Calculated properties

| Compound | System | Method | Remark | s-projected atomic spin population (PAW sphere) [electrons] | p-projected spin density integrated over the atomic PAW sphere [electrons] | d contribution to the atomic spin moment inside the PAW sphere [electrons] |
|---|---|---|---|---|---|---|
| underdense amorphous InGaZnO4 of density 5.24 g/cm³ | Zn atom (neighbours O at 1.92, 1.92 and 1.96 Å; nearest metal Ga at 2.66 Å; 2.22 Å from the defect) at an O vacancy holding one H (charge 0; as H on metal; the missing O was bonded to 2 In and 2 Zn; nearest metals In at 2.0 Å, Zn at 2.2 Å, Zn at 2.2 Å, In at 2.2 Å and Ga at 2.7 Å) | LAK on r²SCAN geometries | a learned potential made the glass; it may ionize in a larger cell; this form is never the stable one in HSE06 | 0.035 | 0.041 | 0.032 |
| non-crystalline In–Ga–Zn oxide with [In]:[Ga]:[Zn] = 1:3:6 | In atom (neighbours O at 2.06, 2.14, 2.16, 2.18 and 2.25 Å; nearest metal Zn at 3.04 Å; 5.19 Å from the defect) at an O vacancy with one H 4.0 Å away (charge 0; as H on metal; the missing O was bonded to 1 Ga and 3 Zn; the metals nearest to the vacant site are Zn at 1.6 Å, Zn at 1.7 Å, Zn at 1.8 Å, Zn at 3.5 Å and Zn at 3.5 Å) | HSE06 on r²SCAN geometries | a learned potential made the glass; this form is never the stable one in HSE06 | 0.001 | 0.001 | 0.001 |